Simulation summary

compound  symmetry  case  method  remark  ΔE_sub [eV]
tetragonal Ti2NbSn  No. 131  Hf-for-Nb substitution, substituted fraction x = 1/8  r²SCAN+SOC  -  -0.01
trigonal MgCd7SSe7  No. 156  Zn-for-Cd substitution (site 6 of 7), substituted fraction x = 1/21  r²SCAN+SOC  doubtful: it includes the strain energy of another functional's geometry  -0.11
cubic V3Al2C  No. 213  N-for-C substitution, substituted fraction x = 1/4  PET-OMAD-S (machine-learned potential)  -  -1.66
orthorhombic Zr4CoNi3  No. 25  Hf-for-Zr substitution (next to 4 Co and 3 Ni), substituted fraction x = 1/16  r2SCAN  -  -0.07